Calculations on InMoO4 (P21/c, no. 14) with r2SCAN+U and HSE06 yield a static dielectric constant ε_0 of 23.5.
With r²SCAN, we obtain for YAlCO (P63mc, no. 186) a static dielectric constant ε_0 of 17.4.
Calculations on Tm2V2O7 pyrochlore with r2SCAN+U and HSE06 yield a static dielectric constant ε_0 of 123.0.
With r²SCAN, we obtain for MgZn2O3 (Imm2) a static dielectric constant ε_0 of 7.6.
Calculations on KNaThF6 (P-3, no. 147) with r²SCAN yield a static dielectric constant ε_0 of 7.5.
Calculations on Ba3CoSb2O9 (P-3m1, no. 164) with r2SCAN+U and PBEsol+U yield a static dielectric constant ε_0 of 19.0.
Calculations on C12H8Cl2MnN4 (P21/c, no. 14) with r2SCAN+rVV10 and HSE06 yield a static dielectric constant ε_0 of 4.3.
With r2SCAN and r2SCAN+rVV10, we obtain for LaYIn2Se4 (P2/m) a static dielectric constant ε_0 of 31.0.
With r²SCAN, we obtain for BiCdS2Cl (Pnma, no. 62) a static dielectric constant ε_0 of 27.2.
With r2SCAN and r2SCAN+rVV10, we obtain for KIn(C2O4)2·4H2O (I41/a, no. 88) a static dielectric constant ε_0 of 5.3.
With r2SCAN and r2SCAN+rVV10, we obtain for Bi4GeTe6S (P-3m1, no. 164) a static dielectric constant ε_0 of 165.0.
Calculations on Sc4O4S3 (Amm2) with r²SCAN yield a static dielectric constant ε_0 of 28.3.